Computed values

At the DFT-HSE06 level, the (010) facet of Rb<sub>2</sub>LiVS<sub>4</sub> (Fddd) (6.5 Å film) shows an ionization potential of 5.6 eV.

At the DFT-r2SCAN level, the (100) facet of BaVAs<sub>2</sub>O<sub>8</sub> (C2/m) (4.1 Å film) shows an ionization potential of 6.6 eV.

At the DFT-HSE06 level, the (010) facet of Cs<sub>2</sub>CaClI<sub>3</sub> (Immm) (6.0 Å film) shows an ionization potential of 6.5 eV.

At the DFT-PBEsol level, the (11-20) facet of B<sub>4</sub>P<sub>3</sub>As (P3m1) (6.5 Å film) shows an ionization potential of 5.6 eV.

At the DFT-HSE06 level, the (010) facet of MgCu<sub>2</sub>SiSSe<sub>3</sub> (Cm) (11.9 Å film) shows an ionization potential of 6.2 eV.

At the DFT-HSE06 level, a (10-10)-oriented film of MgCd<sub>3</sub>Zn<sub>2</sub>S<sub>6</sub> (about 12 Å thick ({11-20} on the underlying hexagonal axes), with Te for the outermost S) shows an ionization potential of 6.6 eV.

At the DFT-HSE06 level, the (010) surface of KHO (P21/c) (5.9 Å film) shows an ionization potential of 4.9 eV.

According to DFT-r2SCAN, the (100) facet of Ba<sub>2</sub>HfS<sub>2</sub>Se<sub>2</sub> (I4/mmm) (7.4 Å film) has an ionization potential of 4.3 eV.

According to DFT-r2SCAN, the (100) facet of RaZnPF (P4/nmm) (8.3 Å film) has an ionization potential of 3.7 eV.

According to DFT (LDA), the (11-20) facet of MoZnInF<sub>6</sub> (P312) (5.5 Å film) has an ionization potential of 4.4 eV.

According to HSE03, the (0001) facet of sodium manganese trichloride (R-3) (12.3 Å film) has an ionization potential of 7.9 eV.

At the DFT-PBEsol level, the (100) facet of Rb<sub>2</sub>KOCl (Cmcm) (4.1 Å film) shows an ionization potential of 2.0 eV.